Simulation summary

Compound & Space group & Method & Elastic modulus C33 [GPa] & Elastic modulus C44 [GPa] \\
\hline
ZnO & P42/mnm & GGA-PBE & 210.4 & 33.49 \\
GaAlPSb & R3m & GGA-PBE & 126.5 & 31.50 \\